Calculated properties

## ordered Hf0.5Zr0.5O2 (space group P-1), P replacing Hf, chemically ordered alloy
r²SCAN with HSE06 band edges results
remark: such peaks were too low in GaN; this method missed its lab check on levels
PL band maximum ħω_max for radiative capture of a VBM hole in charge state -1: 1.58 eV